Computed values

compound & system & theory & remark & stable charge with the Fermi level at the VBM of amorphous Si3N4 [e] & stable charge with the Fermi level at the CBM of amorphous Si3N4 [e] \\
\hline
N interstitial near the SiO$_{2}$/Si$_{3}$N$_{4}$ interface & 5.9 Å into the amorphous Si3N4 from interface 1, bonded to 3 Si at charge +1, bonded to 3 Si at charge -1 & hybrid DFT (HSE06) & one site in one model; shallow levels aren't counted; the defect moves or rebonds away from this site & 1 & -1 \\